Computed values

Within r2SCAN meta-GGA, V3Mn2Fe [P4/mmm] is found to have an imaginary dielectric function ε2 (interband only) at 3 eV of 22 and an imaginary dielectric function ε2 (interband only) at 5 eV of 9.3. Ca2Cu3GaAl4 [P-4m2] was studied in r2SCAN meta-GGA, where its imaginary dielectric function ε2 (interband only) at 0.5 eV equals 82, its imaginary dielectric function ε2 (interband only) at 0.75 eV equals 44, its imaginary dielectric function ε2 (interband only) at 1 eV equals 23, its imaginary dielectric function ε2 (interband only) at 1.25 eV equals 16, its imaginary dielectric function ε2 (interband only) at 1.5 eV equals 17 and its imaginary dielectric function ε2 (interband only) at 2 eV equals 13. Pt6AgIn8 [R-3] was studied in r2SCAN meta-GGA, where its imaginary dielectric function ε2 (interband only) at 3 eV equals 12 and its imaginary dielectric function ε2 (interband only) at 5 eV equals 6.7. Within r2SCAN meta-GGA, ordered In1.75Ga0.25Sn [C2/m] is found to have an imaginary dielectric function ε2 (interband only) at 3 eV of 7.4 and an imaginary dielectric function ε2 (interband only) at 5 eV of 2.2. Within r2SCAN meta-GGA, La2Pd4GeP3 [P4mm] is found to have an imaginary dielectric function ε2 (interband only) at 0.5 eV of 31, an imaginary dielectric function ε2 (interband only) at 0.75 eV of 21, an imaginary dielectric function ε2 (interband only) at 1 eV of 14, an imaginary dielectric function ε2 (interband only) at 1.25 eV of 17, an imaginary dielectric function ε2 (interband only) at 1.5 eV of 18 and an imaginary dielectric function ε2 (interband only) at 2 eV of 12. Ba4TeSeI2 [P2/m] was studied in r²SCAN+rVV10, where its imaginary dielectric function ε2 (interband only) at 3 eV equals 0.30 and its imaginary dielectric function ε2 (interband only) at 5 eV equals 3.9. HfSn2 [Cmcm] was studied in r2SCAN meta-GGA, where its imaginary dielectric function ε2 (interband only) at 3 eV equals 23 and its imaginary dielectric function ε2 (interband only) at 5 eV equals 12. Within r2SCAN meta-GGA, GaTi4N2S [P-6m2] is found to have an imaginary dielectric function ε2 (interband only) at 0.5 eV of 58, an imaginary dielectric function ε2 (interband only) at 0.75 eV of 42, an imaginary dielectric function ε2 (interband only) at 1 eV of 30, an imaginary dielectric function ε2 (interband only) at 1.25 eV of 27, an imaginary dielectric function ε2 (interband only) at 1.5 eV of 23 and an imaginary dielectric function ε2 (interband only) at 2 eV of 21. Within r2SCAN meta-GGA, Y3S4 [C2/m] is found to have an imaginary dielectric function ε2 (interband only) at 3 eV of 0.35 and an imaginary dielectric function ε2 (interband only) at 5 eV of 4.6. Within r2SCAN meta-GGA, Sc3Pd7 [C2/m] is found to have an imaginary dielectric function ε2 (interband only) at 3 eV of 19 and an imaginary dielectric function ε2 (interband only) at 5 eV of 8.7. Ho2Ni12P7 [P-6] was studied in r2SCAN meta-GGA, where its imaginary dielectric function ε2 (interband only) at 0.5 eV equals 92, its imaginary dielectric function ε2 (interband only) at 0.75 eV equals 48, its imaginary dielectric function ε2 (interband only) at 1 eV equals 41, its imaginary dielectric function ε2 (interband only) at 1.25 eV equals 29, its imaginary dielectric function ε2 (interband only) at 1.5 eV equals 20 and its imaginary dielectric function ε2 (interband only) at 2 eV equals 14. Within r²SCAN+rVV10, La4GeAs2Te [P2/m] is found to have an imaginary dielectric function ε2 (interband only) at 3 eV of 8.1 and an imaginary dielectric function ε2 (interband only) at 5 eV of 8.5.